Computed values

Within r2SCAN with semicore states, a Ga atom (bonded to 4 O at 1.79 to 1.92 Å) in low-density amorphous structure of InGaZnO4 at 5.53 grams per cubic centimetre (defect-free quenched configuration #6) (remark: such values missed their lab check; a learned potential made the glass) is found to have a nuclear quadrupole coupling constant C_Q of ⁷¹Ga of -25.6 MHz.
Within LAK on r2SCAN geometries, a Ga atom (bonded to 5 O; 3.22 Å from the defect) at an O vacancy holding two H (charge +2; as one H on metal and a hydroxyl; the missing O was bonded to 3 Ga; nearest metals Ga at 1.8 Å, Ga at 1.9 Å, Ga at 2.2 Å, Ga at 2.8 Å and Ga at 2.9 Å) in amorphous Ga2O3 (a-Ga2O3) (remark: such values missed their lab check; a learned potential made the glass) is found to have a nuclear quadrupole coupling constant C_Q of ⁷¹Ga of -8.3 MHz.